{"formula": "Li2SiSe2S", "sg": "Cmc21", "xc": "DFT-r2SCAN", "formation energy [eV per atom]": -1.06}
{"formula": "AsCsGeRh4Si", "sg": "P4/nmm", "xc": "DFT-r2SCAN", "shear modulus [GPa]": 33, "Young's modulus [GPa]": 86}
{"formula": "As4IrNi3Se4", "sg": "P1", "xc": "DFT-r2SCAN", "formation energy [eV per atom]": -0.37}
{"formula": "Cd7GdHg7LiSe8Te8", "sg": "P1", "xc": "r2SCAN+rVV10", "bulk modulus [GPa]": 40}
{"formula": "AlC2NbSc2", "sg": "P6_3/mmc", "xc": "revTPSS", "magnetic moment [μB per atom]": 0.00}
{"formula": "As2Ga3In2Sb3 (100)", "sg": "Imm2", "xc": "r2SCAN+rVV10", "ionization energy [eV]": 4.91}
{"formula": "BeAl2O4", "sg": "Fd-3m", "xc": "DFT-PBEsol", "computed least direct gap [eV]": 6.55, "experiment": "BeAl2O4 (chrysoberyl, Pnma): band gap 9.0 eV (single crystal)"}
{"formula": "As2CoFeTaTi (100)", "sg": "Pmn2_1", "case": "non-spin-polarized", "xc": "DFT-PBEsol", "surface energy [J/m²]": 2.41}
{"formula": "CaGaO6ScSi", "sg": "P2_1/c", "case": "vanadium dopant on a scandium site", "xc": "derived from HSE06, and from the study of a defect (r2SCAN, against HSE06's band edges)", "distance of V's acceptor level from the nearer band edge [eV]": 1.62}
{"formula": "PtSc3", "sg": "P6_3/mmc", "xc": "DFT-r2SCAN", "magnetic moment [μB per atom]": 0.00}
{"formula": "GeMgO6Y2", "sg": "P2_1/c", "xc": "DFT-r2SCAN", "computed band gap [eV]": 5.64}
{"formula": "shcherbinaite (O5V2)", "case": "neutral missing oxygen atom", "xc": "DFT-r2SCAN", "change of the net moment by a vacancy [μB]": 2}